Relaxed structures from a DFT study of these cases:
- tetrakis(dimethylamido)hafnium adsorbed on a full inhibitor layer of butylphosphonic acid (bound by BuPO3H2 + OH* → PC4H10O3* + H2O; 3.4 per nm²) on amorphous MoO3 with 4.1 OH per nm² (a model of molybdenum's native oxide)
- the reaction [C4H9O3P]H* + Hf(NMe2)4 → [C4H9O3P]Hf(NMe2)3* + HNMe2 (Hf(NMe2)4 = tetrakis(dimethylamido)hafnium) at a full inhibitor layer of butylphosphonic acid (bound by BuPO3H2 + OH* → PC4H10O3* + H2O; 3.4 per nm²) on amorphous MoO3 with 4.1 OH per nm² (a model of molybdenum's native oxide)
- tetrakis(dimethylamido)hafnium adsorbed on a full inhibitor layer of butylphosphonic acid (bound by BuPO3H2 + OH* → PC4H10O3* + H2O; 3.4 per nm²), less one molecule per cell, on amorphous MoO3 with 4.1 OH per nm² (a model of molybdenum's native oxide)
- the reaction [C4H9O3P]H* + Hf(NMe2)4 → [C4H9O3P]Hf(NMe2)3* + HNMe2 (Hf(NMe2)4 = tetrakis(dimethylamido)hafnium) at a full inhibitor layer of butylphosphonic acid (bound by BuPO3H2 + OH* → PC4H10O3* + H2O; 3.4 per nm²), less one molecule per cell, on amorphous MoO3 with 4.1 OH per nm² (a model of molybdenum's native oxide)
- the reaction Hf(NMe2)4 → Hf(NMe2)3* + NMe2* (Hf(NMe2)4 = tetrakis(dimethylamido)hafnium) at a full inhibitor layer of butylphosphonic acid (bound by BuPO3H2 + OH* → PC4H10O3* + H2O; 3.4 per nm²), less one molecule per cell, on amorphous MoO3 with 4.1 OH per nm² (a model of molybdenum's native oxide)
- the reaction O-H* + Hf(NMe2)4 → O-Hf(NMe2)3* + HNMe2 (Hf(NMe2)4 = tetrakis(dimethylamido)hafnium) at a full inhibitor layer of butylphosphonic acid (bound by BuPO3H2 + OH* → PC4H10O3* + H2O; 3.4 per nm²), less one molecule per cell, on amorphous MoO3 with 4.1 OH per nm² (a model of molybdenum's native oxide)

They can include metastable forms and reference structures, such as a clean host or a free molecule. Learned potentials proposed many of the starting structures, and made any amorphous part.

A slab (C22H59HfMo24N3O83P4), relaxed in r2SCAN+rVV10 with the first 43 atoms held:
196
Lattice="13 0 0 -6.5 11.2583 0 0 0 32.5" pbc="T T F"
O -2.151 4.494 6
O -0.95 9.185 7.229
O 8.567 1.091 7.396
Mo -2.117 4.834 7.626
O -1.539 6.527 7.747
O 6.435 5.624 7.984
O 9.152 5.327 8.115
O -0.499 4.087 8.322
O 10.257 3.019 8.43
O 5.813 8.746 8.506
O 2.169 2.164 8.592
O 3.189 4.625 8.637
Mo -1.074 8.255 8.609
O 0.763 7.199 8.722
Mo 8.963 1.84 8.828
O 2.924 8.847 8.979
O 7.749 3.328 9.081
Mo 7.602 5.463 9.164
O -2.623 8.65 9.317
O 4.824 2.537 9.488
Mo 2.947 3.269 9.6
O 0.022 9.267 9.84
O 9.829 0.616 9.915
O -0.38 1.605 9.937
O 7.693 7.056 9.885
Mo 1.635 8.255 9.87
Mo -0.291 3.282 9.985
O -5.095 9.765 10.029
O 7.378 1.193 10.089
Mo 6.277 8.704 10.109
O -2.503 11.09 10.23
Mo 6.331 2.698 10.397
O 1.331 3.843 10.587
O 6.424 4.612 10.554
O -1.199 6.78 10.633
O 5.244 7.024 10.683
O 5.21 9.742 10.908
Mo -3.538 9.984 10.949
O 9.081 5.018 10.977
O -1.529 3.874 11.064
O 2.178 7.141 11.236
O 3.85 4.557 11.278
O 2.118 9.838 11.312
O 2.977 2.053 11.471
Mo 9.025 0.251 11.648
O 9.119 2.431 11.642
Mo 4.94 5.735 11.855
O -2.669 8.613 11.994
O 5.998 2.485 12.063
Mo 9.735 4.001 12.25
Mo -1.475 7.251 12.263
O 7.09 8.149 12.307
O -4.089 10.862 12.376
O 10.326 0.177 12.688
O 0.235 7.695 12.754
O 7.573 0.596 12.92
O -2.132 5.786 12.932
O 1.515 5.138 12.985
O 6.183 5.107 13.059
O 3.857 6.521 13.085
Mo 1.904 6.751 13.115
Mo 2.762 1.694 13.159
O 0.902 1.864 13.307
O -1.674 3.095 13.312
O 4.592 0.765 13.427
O 8.849 4.19 13.746
O 3.331 3.116 13.851
Mo 6.218 1.259 13.956
Mo 7.068 8.373 14.024
O 2.522 8.313 14.361
O 6.12 9.873 14.406
Mo -0.434 2.559 14.471
O 6.272 2.956 14.642
O -1.633 8.029 14.558
O -4.291 8.512 14.552
O 6.415 6.906 14.814
Mo 6.246 4.878 14.965
O 1.104 6.554 15.03
O 2.638 0.914 15.286
O 0.486 3.732 15.252
H -0.176 8.863 15.344
O 6.399 0.343 15.375
O 3.572 10.594 15.441
O 12.321 1.072 15.465
O -3.173 6.002 15.518
P 1.696 7.868 15.588
O 11.005 3.439 15.8
O 4.799 4.981 15.794
Mo -2.678 7.748 15.941
O 0.599 8.921 15.949
Mo 5.144 10.512 16.004
O 7.541 4.859 16.162
Mo 9.559 4.274 16.263
O -2.835 9.735 16.344
O 8.576 2.563 16.523
H 7.548 0.06 16.674
Mo -3.92 11.109 16.683
H 3.638 7.413 16.819
O 5.266 8.947 16.758
O -5.578 10.612 16.854
H 5.811 2.458 16.997
C 2.587 7.543 17.092
O -1.626 7.505 17.236
O -4.433 7.7 17.161
H 2.217 6.56 17.407
O 8.021 0.323 17.492
H 0.179 1.984 17.604
O 11.248 0.154 17.737
H 0.603 4.56 17.742
P 7.984 1.867 17.785
H 6.195 8.529 17.83
O 9.816 4.641 17.878
H 2.749 9.554 17.89
C 6.276 2.379 17.983
O 3.149 0.59 18.228
H 6.471 4.524 18.239
C 2.423 8.565 18.216
H 4.071 4.217 18.338
H 5.77 1.561 18.506
H 1.361 8.664 18.463
P 8.25 8.081 18.594
C 0.042 1.967 18.69
O 6.707 8.416 18.712
H -1.396 3.575 18.766
C 6.103 3.66 18.8
C 0.559 4.45 18.831
P 11.861 0.661 19.044
O 8.742 2.13 19.05
H 1.001 1.685 19.129
O -3.977 9.306 19.073
C -0.416 3.336 19.186
C 4.653 3.894 19.208
H 1.571 4.177 19.158
H 7.903 5.872 19.244
H -0.895 6 19.179
H 0.756 6.596 19.202
H 4.275 8.136 19.209
H 6.319 9.933 19.347
C 3.208 8.14 19.448
H -0.302 10.318 19.447
H 9.871 1.599 19.532
H 4.223 2.937 19.523
C 0.123 5.754 19.483
H 6.726 3.585 19.696
H -3.488 6.397 19.662
C 8.463 6.697 19.695
H 2.951 7.105 19.694
H -1.876 8.008 19.841
O 6.071 10.766 19.823
H 7.237 0.373 20.006
O 10.765 1.166 19.98
H 4.982 5.87 20.038
Hf -3.108 10.896 20.165
H -0.56 3.304 20.271
C 4.548 4.912 20.334
C -0.116 11.003 20.282
H 3.12 10.081 20.423
N 5.212 0.534 20.599
H 3.511 5.096 20.625
H 0.142 5.669 20.574
C 2.944 9.029 20.654
H 2.56 2.506 20.837
C -1.752 8.137 20.917
H 1.907 8.927 20.984
C 7.993 6.95 21.127
H 6.938 7.243 21.121
H -0.67 8.18 21.121
H 0.198 10.401 21.148
H 5.087 4.564 21.22
H 6.325 2.179 21.299
H -2.122 7.229 21.42
N -2.419 9.323 21.385
N 2.146 0.531 21.453
H 0.935 2.259 21.49
H 7.636 4.873 21.547
H 3.589 8.761 21.494
C 5.513 1.511 21.618
C 1.987 1.964 21.596
H -4.446 7.789 21.554
H 4.641 2.119 21.857
H 9.228 5.425 22.009
C 8.171 5.714 22.001
H 0.25 0.053 22.25
H -5.083 9.985 22.252
C -5.193 11.062 22.391
H 5.854 1.025 22.546
H 2.327 2.309 22.583
C -2.132 9.559 22.779
H -1.047 9.631 22.966
H -2.596 10.482 23.128
H 1.581 0.043 23.429
C 7.679 5.938 23.423
H 6.616 6.192 23.432
H -2.502 8.731 23.405
H 8.217 6.761 23.899
H 7.816 5.049 24.041

A slab (C24H66HfMo24N4O83P4), relaxed in r2SCAN+rVV10 with the first 43 atoms held:
206
Lattice="13 0 0 -6.5 11.2583 0 0 0 32.5" pbc="T T F"
O -2.151 4.494 6
O -0.95 9.185 7.229
O 8.567 1.091 7.396
Mo -2.117 4.834 7.626
O -1.539 6.527 7.747
O 6.435 5.624 7.984
O 9.152 5.327 8.115
O -0.499 4.087 8.322
O 10.257 3.019 8.43
O 5.813 8.746 8.506
O 2.169 2.164 8.592
O 3.189 4.625 8.637
Mo -1.074 8.255 8.609
O 0.763 7.199 8.722
Mo 8.963 1.84 8.828
O 2.924 8.847 8.979
O 7.749 3.328 9.081
Mo 7.602 5.463 9.164
O -2.623 8.65 9.317
O 4.824 2.537 9.488
Mo 2.947 3.269 9.6
O 0.022 9.267 9.84
O 9.829 0.616 9.915
O -0.38 1.605 9.937
O 7.693 7.056 9.885
Mo 1.635 8.255 9.87
Mo -0.291 3.282 9.985
O -5.095 9.765 10.029
O 7.378 1.193 10.089
Mo 6.277 8.704 10.109
O -2.503 11.09 10.23
Mo 6.331 2.698 10.397
O 1.331 3.843 10.587
O 6.424 4.612 10.554
O -1.199 6.78 10.633
O 5.244 7.024 10.683
O 5.21 9.742 10.908
Mo -3.538 9.984 10.949
O 9.081 5.018 10.977
O -1.529 3.874 11.064
O 2.178 7.141 11.236
O 3.85 4.557 11.278
O 2.118 9.838 11.312
O 3.083 2.045 11.391
Mo 9.033 0.246 11.641
O 9.063 2.439 11.726
Mo 4.921 5.739 11.893
O -2.696 8.592 12.011
O 6.009 2.463 12.064
Mo 9.641 4.041 12.302
Mo -1.525 7.202 12.264
O -4.087 10.9 12.338
O 7.059 8.459 12.613
O 10.333 0.176 12.683
O 0.852 2.004 12.829
O 0.15 7.662 12.822
O 7.551 0.504 12.905
O -2.147 5.697 12.898
O 1.421 5.151 12.976
Mo 2.763 1.718 13.072
O 6.116 5.123 13.071
O 3.81 6.511 13.128
Mo 1.877 6.749 13.105
O 4.589 0.839 13.47
O 11.098 3.129 13.465
O 8.567 4.414 13.629
O 3.247 3.14 13.825
Mo 6.259 1.207 13.963
Mo -0.409 2.411 14.109
O 2.473 8.412 14.267
Mo 7.02 8.456 14.34
O 6.584 2.853 14.632
O -2.049 7.673 14.556
O 2.246 0.769 14.812
O 6.962 6.75 14.833
O 12.218 0.931 14.991
Mo 6.745 4.773 14.974
O -4.442 9.045 15.045
O 5.688 9.455 14.957
O 1.249 6.539 15.06
O 0.369 3.472 15.157
O 6.384 0.269 15.394
P 1.861 7.876 15.569
O 5.237 4.908 15.683
O 3.448 10.926 15.714
O -2.407 10.125 15.761
H -1.539 10.545 15.91
H -0.915 5.865 16.117
Mo -2.718 8.057 16.094
O 0.808 8.891 16.073
Mo -4.126 11.044 16.303
O 10.485 3.645 16.371
O 7.835 4.72 16.356
H 3.64 6.659 16.397
Mo 4.994 10.875 16.366
H -0.005 8.545 16.559
H 1.104 11.253 16.63
O -3.485 6.515 16.672
O -5.827 10.909 16.724
H 3.374 3.167 16.837
H -0.212 4.442 16.807
C 3.075 7.506 16.803
H 3.741 8.366 16.791
H 2.457 4.65 16.963
C -0.576 5.432 17.059
O -1.346 8.146 17.131
O 3.066 0.815 17.446
H 0.985 2.557 17.391
H 0.24 6.044 17.441
O 8.02 0.044 17.513
C 3.106 3.973 17.523
Mo 9.652 4.607 17.468
O 6.847 8.055 17.509
O 8.377 2.595 17.56
H 5.99 8.571 17.558
O -3.91 9.174 17.612
O 4.894 9.63 17.557
O 11.5 1.059 17.695
H 4.019 4.512 17.779
H 5.521 1.73 17.916
N -1.634 5.335 18.041
P 7.86 1.399 18.283
H 2.036 6.352 18.332
C 2.663 7.245 18.258
C 1.031 2.851 18.443
P 7.881 8.711 18.51
H 0.28 3.635 18.563
H 1.01 8.612 18.576
H 5.909 6.107 18.736
H -0.968 10.682 18.65
C 6.141 1.489 18.786
C 2.419 3.416 18.759
H 3.59 6.989 18.785
H 2.582 9.323 18.827
H 1.227 0.77 19.028
C 2.003 8.411 18.988
H 8.803 6.569 19.073
H -1.054 7.078 19.088
P 11.933 1.205 19.19
H 3.043 2.631 19.192
C 0.649 1.654 19.298
O 9.357 4.375 19.269
C -1.369 6.049 19.271
O -5.671 9.82 19.337
C 5.707 0.166 19.437
H 6.051 2.33 19.482
H 2.335 4.195 19.526
H 6.981 4.935 19.467
O 8.617 1.064 19.616
C 8.333 7.386 19.609
H 3.617 0.586 19.709
H 9.495 1.502 19.703
C 6.305 5.766 19.697
H 6.015 10.473 19.711
O 11.031 2.247 19.828
H -0.553 5.552 19.814
H -2.258 6.095 19.896
O 5.25 11.114 19.94
H 0.031 11.029 20.042
H 4.641 4.433 20.145
H -2.414 9.407 20.184
C 4.467 0.264 20.314
H -3.927 7.793 20.301
H 0.828 1.831 20.363
C 7.099 6.877 20.379
C 1.882 8.132 20.48
C 5.172 5.276 20.591
H 6.436 7.718 20.613
H 0.472 3.983 20.655
H 1.336 7.201 20.67
H 4.44 6.067 20.776
H 2.868 8.034 20.942
H 1.355 8.939 20.993
C -2.344 10.177 20.957
H 4.619 1.027 21.086
Hf 10.181 3.827 21.143
H 7.456 6.495 21.334
H 7.214 3.331 21.404
H -3.292 10.194 21.499
H 7.2 1.574 21.604
H 5.551 4.956 21.566
C 0.367 4.018 21.737
H -1.554 9.877 21.651
H -1.599 6.604 21.873
C 7.573 2.511 22.035
N 9.016 2.509 22.105
N -0.998 3.813 22.135
H 0.75 4.995 22.082
H 1.04 3.256 22.161
H 9.209 0.422 22.293
N 9.636 5.51 22.282
H -3.002 7.598 22.311
C -2.489 6.642 22.502
C 9.534 1.344 22.794
H 10.626 1.35 22.798
H 7.119 2.632 23.03
H 7.827 4.784 23.095
C 8.594 5.531 23.288
H 8.101 6.514 23.342
H -2.146 6.681 23.548
C -1.103 3.816 23.583
H 9.187 1.305 23.836
H 10.864 3.678 23.909
H -0.501 3.006 24.02
H -0.739 4.761 24.015
H 9.008 5.338 24.292

A slab (C24H66HfMo24N4O83P4), relaxed in r2SCAN+rVV10 with the first 43 atoms held:
206
Lattice="13 0 0 -6.5 11.2583 0 0 0 32.5" pbc="T T F"
O -2.151 4.494 6
O -0.95 9.185 7.229
O 8.567 1.091 7.396
Mo -2.117 4.834 7.626
O -1.539 6.527 7.747
O 6.435 5.624 7.984
O 9.152 5.327 8.115
O -0.499 4.087 8.322
O 10.257 3.019 8.43
O 5.813 8.746 8.506
O 2.169 2.164 8.592
O 3.189 4.625 8.637
Mo -1.074 8.255 8.609
O 0.763 7.199 8.722
Mo 8.963 1.84 8.828
O 2.924 8.847 8.979
O 7.749 3.328 9.081
Mo 7.602 5.463 9.164
O -2.623 8.65 9.317
O 4.824 2.537 9.488
Mo 2.947 3.269 9.6
O 0.022 9.267 9.84
O 9.829 0.616 9.915
O -0.38 1.605 9.937
O 7.693 7.056 9.885
Mo 1.635 8.255 9.87
Mo -0.291 3.282 9.985
O -5.095 9.765 10.029
O 7.378 1.193 10.089
Mo 6.277 8.704 10.109
O -2.503 11.09 10.23
Mo 6.331 2.698 10.397
O 1.331 3.843 10.587
O 6.424 4.612 10.554
O -1.199 6.78 10.633
O 5.244 7.024 10.683
O 5.21 9.742 10.908
Mo -3.538 9.984 10.949
O 9.081 5.018 10.977
O -1.529 3.874 11.064
O 2.178 7.141 11.236
O 3.85 4.557 11.278
O 2.118 9.838 11.312
O 3.029 2.048 11.422
Mo 9.042 0.242 11.643
O 9.074 2.441 11.736
Mo 4.894 5.762 11.883
O -2.705 8.574 12.001
O 6.013 2.473 12.065
Mo 9.648 4.044 12.304
Mo -1.527 7.199 12.262
O -4.07 10.893 12.347
O 7.197 8.41 12.643
O 10.329 0.174 12.703
O 0.158 7.699 12.803
O 7.549 0.495 12.867
O -2.13 5.686 12.893
O 0.813 1.962 13.022
O 1.348 5.208 13.01
O 6.156 5.229 13.043
Mo 2.734 1.73 13.112
O 3.774 6.519 13.127
Mo 1.845 6.795 13.116
O 4.604 0.906 13.528
O 11.096 3.088 13.512
O 8.582 4.438 13.632
O 3.195 3.17 13.842
Mo 6.302 1.204 13.975
O 2.462 8.559 14.181
Mo -0.443 2.45 14.299
Mo 7.131 8.47 14.369
O -1.93 7.692 14.46
O 6.706 2.812 14.623
O 2.303 0.72 14.835
Mo 6.632 4.798 14.88
O 5.931 9.655 14.944
O 6.754 6.836 14.972
O 1.441 6.634 15.111
O -4.322 8.913 15.145
O 0.314 3.634 15.219
O 6.481 0.221 15.396
O 12.198 1.066 15.368
O 5.13 4.66 15.584
P 2.239 7.908 15.551
O -2.275 10.176 15.621
H -1.384 10.595 15.699
H 3.946 6.388 15.767
Mo -2.456 8.135 16.032
H 4.547 8.004 16.071
O 3.659 10.614 16.185
O -2.164 4.131 16.333
C 3.737 7.317 16.301
O 7.772 4.841 16.355
Mo -3.882 11.156 16.388
O 1.471 8.761 16.589
Mo 5.283 10.726 16.601
O -3.255 6.634 16.699
H 0.487 8.584 16.679
H 7.414 0.398 16.861
O -0.997 8.24 16.92
H 0.12 5.75 17.044
O -5.538 11.002 16.959
Mo 9.479 4.703 17.153
O 3.36 1.061 17.358
O 8.832 2.746 17.443
H 5.787 2.659 17.526
H -0.123 3.273 17.522
O -3.456 9.38 17.623
O 5.542 9.357 17.625
O 7.721 0.496 17.792
C 3.646 7.076 17.801
H 5.771 6.685 17.858
H 2.746 6.508 18.041
O 11.617 0.756 18.07
H 4.769 5.275 18.109
C 0.208 5.891 18.122
H 1.875 4.521 18.295
H 0.74 6.826 18.297
H 3.55 8.044 18.289
H 6.809 8.678 18.331
P 7.912 1.948 18.354
C 4.86 6.337 18.353
C 6.302 2.729 18.491
H -0.802 6.009 18.523
C 0.022 3.465 18.586
H 1.391 1.751 18.71
H 6.48 3.797 18.667
C 0.896 4.694 18.757
O 7.583 8.205 18.758
O 9.741 4.874 18.851
H -0.97 3.696 18.99
P -4.136 9.075 19.004
H 3.54 2.918 19.087
H 2.844 10.732 19.117
C 0.565 2.209 19.261
H -1.106 8.568 19.293
H 5.188 1.094 19.362
H -3.04 7.013 19.366
P 12.248 1.039 19.46
C 5.465 2.122 19.62
H 4.14 9.618 19.625
O 8.452 1.743 19.76
H 1.08 4.874 19.827
O -4.405 10.344 19.757
C 4.213 2.924 19.947
C 4.989 6.533 19.857
C -3.079 7.96 19.913
H 2.455 9.161 19.855
C 3.145 10.013 19.872
H -5.739 10.723 19.955
H 4.494 3.967 20.121
H 5.199 7.58 20.091
O 6.251 10.997 20.132
C -1.668 8.46 20.225
O 11.18 1.664 20.341
H 0.928 2.423 20.271
H 5.804 5.939 20.276
H 4.064 6.249 20.372
H 1.048 7.611 20.362
H 6.086 2.062 20.519
H 9.684 4.057 20.532
H -1.709 9.45 20.693
H -1.095 6.461 20.751
H -3.627 7.763 20.842
H 7.344 3.867 20.924
H 3.156 1.356 21.016
C -0.958 7.473 21.148
C 3.508 2.378 21.181
N 3.18 10.59 21.183
H 8.019 5.477 21.269
C 0.529 7.741 21.314
H 0.445 11.043 21.28
H 2.649 2.994 21.457
N 9.373 3.86 21.494
Hf 9.491 1.534 21.586
C 8.012 4.426 21.575
H 0.71 8.758 21.664
H 4.186 2.367 22.04
H 0.98 7.052 22.033
H 3.146 8.666 22.024
H -1.448 7.49 22.129
H -0.521 2.224 22.235
H -1.691 4.288 22.202
H 4.674 9.551 22.15
C 3.58 9.656 22.198
C 6.746 0.187 22.276
H 5.735 0.616 22.264
H -2.813 5.663 22.26
C 10.28 4.583 22.401
N 7.746 1.17 22.642
H 7.646 4.354 22.599
H 0.231 10.605 22.989
N 10.775 1.468 23.222
C -0.816 1.825 23.203
H 3.315 10.024 23.188
H -0.182 0.951 23.412
H 10.04 4.332 23.434
H 6.431 2.407 23.732
C 7.37 1.846 23.864
H -0.587 2.578 23.973
H 8.142 2.555 24.177
H 9.427 0.619 24.604
C 10.451 0.985 24.551
H 7.207 1.145 24.698
H 11.119 0.159 24.84
H 10.577 1.769 25.314

A slab (C22H59HfMo24N3O83P4), relaxed in r2SCAN+rVV10 with the first 43 atoms held:
196
Lattice="13 0 0 -6.5 11.2583 0 0 0 32.5" pbc="T T F"
O -2.151 4.494 6
O -0.95 9.185 7.229
O 8.567 1.091 7.396
Mo -2.117 4.834 7.626
O -1.539 6.527 7.747
O 6.435 5.624 7.984
O 9.152 5.327 8.115
O -0.499 4.087 8.322
O 10.257 3.019 8.43
O 5.813 8.746 8.506
O 2.169 2.164 8.592
O 3.189 4.625 8.637
Mo -1.074 8.255 8.609
O 0.763 7.199 8.722
Mo 8.963 1.84 8.828
O 2.924 8.847 8.979
O 7.749 3.328 9.081
Mo 7.602 5.463 9.164
O -2.623 8.65 9.317
O 4.824 2.537 9.488
Mo 2.947 3.269 9.6
O 0.022 9.267 9.84
O 9.829 0.616 9.915
O -0.38 1.605 9.937
O 7.693 7.056 9.885
Mo 1.635 8.255 9.87
Mo -0.291 3.282 9.985
O -5.095 9.765 10.029
O 7.378 1.193 10.089
Mo 6.277 8.704 10.109
O -2.503 11.09 10.23
Mo 6.331 2.698 10.397
O 1.331 3.843 10.587
O 6.424 4.612 10.554
O -1.199 6.78 10.633
O 5.244 7.024 10.683
O 5.21 9.742 10.908
Mo -3.538 9.984 10.949
O 9.081 5.018 10.977
O -1.529 3.874 11.064
O 2.178 7.141 11.236
O 3.85 4.557 11.278
O 2.118 9.838 11.312
O 3.039 2.049 11.425
Mo 9.042 0.245 11.642
O 9.062 2.436 11.731
Mo 4.89 5.765 11.885
O -2.708 8.577 12.003
O 6.01 2.475 12.066
Mo 9.645 4.039 12.305
Mo -1.527 7.202 12.261
O -4.085 10.891 12.343
O 7.15 8.4 12.602
O 10.33 0.172 12.699
O 0.16 7.71 12.787
O 7.554 0.506 12.889
O -2.133 5.688 12.89
O 0.828 1.97 13.012
O 1.406 5.218 13.035
Mo 2.723 1.697 13.105
O 6.155 5.183 13.053
O 3.805 6.532 13.121
Mo 1.845 6.821 13.124
O 4.628 0.826 13.471
O 11.104 3.092 13.475
O 8.594 4.416 13.646
O 3.251 3.099 13.868
Mo 6.279 1.209 13.962
O 2.498 8.545 14.198
Mo -0.429 2.489 14.285
Mo 7.1 8.468 14.332
O -1.896 7.667 14.462
O 6.571 2.88 14.615
O 2.351 0.648 14.809
Mo 6.537 4.799 14.905
O 6.7 6.832 14.928
O 5.915 9.655 14.909
O 1.333 6.692 15.113
O -4.33 8.886 15.076
O 0.356 3.684 15.163
O 12.244 1.097 15.341
O 6.47 0.285 15.406
O 5.031 4.781 15.617
P 2.128 7.956 15.568
O -2.229 10.068 15.656
H -1.355 10.506 15.744
Mo -2.478 8.026 16.036
H 3.7 6.37 16.082
O 3.637 10.683 16.085
O -2.107 4.013 16.171
H 4.402 7.966 16.22
O 7.657 4.825 16.309
Mo -3.89 11.032 16.348
O 1.266 8.907 16.441
C 3.531 7.371 16.487
O -3.333 6.485 16.551
Mo 5.246 10.766 16.57
H 0.368 8.543 16.699
H 7.624 0.205 16.893
O -5.558 10.923 16.889
Mo 9.516 4.554 16.981
O -1.07 8.025 17.002
O 8.732 2.693 17.089
O 3.358 0.898 17.358
H 5.774 2.424 17.447
H 1.347 3.384 17.529
H 0.554 5.832 17.473
O -3.534 9.222 17.566
O 5.437 9.39 17.586
O 7.927 0.407 17.8
H -0.363 3.292 17.813
O 11.627 0.825 17.997
C 3.364 7.31 18.003
H 5.411 6.649 18.15
P 7.988 1.922 18.197
H 6.644 8.548 18.168
C 0.604 3.305 18.326
H 2.385 6.907 18.267
C 6.324 2.557 18.385
H 4.229 5.389 18.423
H -0.946 5.687 18.372
H 3.409 8.325 18.405
H 6.419 3.638 18.548
C 0.136 5.763 18.481
O 7.426 8.008 18.484
H 1.518 1.322 18.61
O 9.851 4.649 18.641
C 4.451 6.442 18.632
P -4.318 8.854 18.891
H 0.347 6.695 19.008
C 0.821 1.998 19.103
H 3.644 2.699 19.142
C 0.674 4.544 19.212
H -3.15 6.814 19.178
H 5.333 0.866 19.29
P 12.315 1.106 19.372
O 8.69 1.986 19.524
H 1.714 4.703 19.526
C 5.596 1.894 19.56
H -1.327 8.436 19.607
O -4.63 10.09 19.67
C -3.339 7.684 19.81
H -5.953 10.607 19.911
H 2.894 10.77 19.904
C 4.341 2.646 19.985
H 1.235 2.189 20.098
H 0.095 4.372 20.128
C 4.575 6.677 20.129
O 6.11 11.03 20.1
O 11.366 1.94 20.204
H 4.609 3.679 20.234
H 4.852 7.715 20.329
H 6.276 1.835 20.418
H 8.162 4.551 20.39
C -2.038 8.211 20.41
H 5.341 6.04 20.576
H 3.629 6.476 20.643
H -4.01 7.34 20.606
H -1.358 6.218 20.836
H 1.663 9.887 20.807
H 3.298 0.989 20.921
H -2.222 9.148 20.946
C 2.664 10.334 20.879
H 6.585 4.252 21.149
H 0.652 7.688 21.109
H 3.383 9.526 21.065
C 3.678 1.98 21.183
C 7.657 4.405 21.346
Hf 9.664 1.976 21.399
C -1.44 7.176 21.361
H 2.843 2.574 21.564
N 9.221 0.073 21.936
H 7.74 5.341 21.921
C -0.083 7.583 21.911
H 4.393 1.861 22.002
N 8.221 3.292 22.069
H -2.142 7.011 22.187
H -0.141 8.543 22.431
H 12.095 0.781 22.544
H 0.301 6.844 22.617
H -0.002 2.248 22.967
N 10.888 2.437 23.04
C -0.902 1.656 23.196
C 2.527 10.754 23.243
H 6.535 2.867 23.266
H 1.536 10.287 23.332
C 7.6 3.132 23.364
H 3.272 9.969 23.442
H -1.237 4.208 23.771
H 9.993 4.169 23.795
H 8.087 2.339 23.937
C 10.886 3.563 23.938
H 9.125 0.255 24.019
H 7.646 4.056 23.96
H 12.203 1.302 24.233
H 10.933 3.241 24.99
